First-principles data

DFT-r2SCAN gives the (001) NbMoAs2S4 surface [P21/m] a surface energy σ of 0.0 J m⁻².